DFT results

At the r2SCAN meta-GGA level, Co2BeGe (space group P-6m2) shows a density of 7.57 g/cm³, an energy above competing phases of 311 meV/atom, a cohesive energy of 4.16 eV/atom and a states at Fermi level of 0.38 per eV per atom.
According to r2SCAN+U, O₄OsV (space group I4₁md, No. 109) has a shear modulus of 104 GPa and a Young's modulus of 272 GPa.
According to r2SCAN+U, CoO₄Zn₃ (space group P3m1, No. 156) has a gain of a spin spiral over the lowest collinear order of 2.2 meV per magnetic atom, a period of the spin spiral of 5 Å, an angle from collinear of the spiral's nearest spins that turn of 71 ° and a twist of the spin spiral of 746 ° per nm.
According to r2SCAN meta-GGA, AlCo₃Hf₂ (space group P3̄m1, No. 164) has a density of 10.80 g/cm³, an energy above competing phases of 19 meV/atom, a cohesive energy of 5.57 eV/atom and a states at Fermi level of 0.26 per eV per atom.
According to r2SCAN meta-GGA, Au₂S₂Sr (space group I4₁/amd, No. 141) has a volume of 24.4 Å³/atom.
According to r2SCAN meta-GGA, NaCaMgAlSi4O12 (space group C2) has a bulk modulus of 129 GPa.
According to HSE06 fit to orders, La2CuTiO6 (space group C2/c) (transition: Néel) has a mean-field Néel temperature by the fit to orders in HSE06 of 494 K, a Curie-Weiss temperature by the fit to orders in HSE06 of -600 K, a magnon bandwidth by the fit to orders in HSE06 of 256 meV and a magnon speed by the fit to orders in HSE06 of 101.0 km/s.
According to HSE06 hybrid DFT, MgO₂V (space group P2₁/c, No. 14) has a calculated band gap of 2.67 eV.
According to r2SCAN meta-GGA, HfIn₂O₅ (space group P2₁/c, No. 14) has a density of 7.87 g/cm³, an energy above competing phases of 49 meV/atom and a cohesive energy of 5.70 eV/atom.
At the r2SCAN+rVV10 level, Ba₃O₅Zn₂ (space group P2₁/m, No. 11) shows a volume of 16.3 Å³/atom.
According to r2SCAN+rVV10, BiNb2O7 (space group P1) has a calculated band gap of 2.51 eV.
At the r2SCAN meta-GGA level, B₄CrTi (space group P6/mmm, No. 191) shows a calculated band gap of 0.00 eV.
According to r2SCAN meta-GGA, a (111)-oriented AgNiPd₂ surface (space group P4/mmm, No. 123) has a work function of 4.68 eV.
At the r2SCAN+rVV10 level, CaCrSb (space group P4/nmm) shows a formation energy of -0.70 eV/atom.
According to r2SCAN meta-GGA, Ge₂Hf₂ScTi (space group P4̄m2, No. 115) has a magnetic moment of 0.00 μB/atom.
At the PBEsol+DMFT at 600 K with a fixed double counting, paramagnetic level, Ti6CrFe5N2 (space group Imma) shows a paramagnet's gap by DMFT of 0.0 eV, a mass enhancement by DMFT of 1.60, an electronic heat capacity coefficient γ by DMFT, per formula unit of 55.8 mJ/(mol K²), a largest instantaneous local moment along one axis by DMFT of 2.05 μB and a paramagnet's largest lasting local moment along one axis by DMFT of 0.90 μB.